Computed values

compound & symmetry & case & functional & remark & energy ħω_pl of the lowest plasma resonance (highest-conductivity or mean polarisation) [eV] \\
\hline
CaCd$_{3}$ & Pm-3m & - & r²SCAN, for the best-conducting or the mean polarisation & - & 8.38 \\
Th$_{2}$SbTe & Fm-3m & - & r²SCAN+rVV10, for the best-conducting or the mean polarisation & - & 15.45 \\
MgIrAl$_{2}$ & Cmcm & wavelength: 532, thickness: 10 & PBEsol, for the best-conducting or the mean polarisation & - & 17.53 \\
Ca2NiIrN2 & P42/mnm & - & r²SCAN+rVV10, for the best-conducting or the mean polarisation & - & 12.41 \\
ZrCuGe & Pnma & - & r²SCAN, for the best-conducting or the mean polarisation & above a zero of ε1 at 0.72 eV that is too damped to count & 17.35 \\
CaPdAl & Pbcm & - & r²SCAN, for the best-conducting or the mean polarisation & - & 11.66 \\
PdPtTe$_{4}$ & P2/m & - & r²SCAN+rVV10, for the best-conducting or the mean polarisation & above a zero of ε1 at 5.18 eV that is too damped to count & 19.14 \\
CaRh$_{6}$P$_{4}$ & P-6m2 & wavelength: 633, thickness: 10 & r²SCAN, for the best-conducting or the mean polarisation & - & 22.12 \\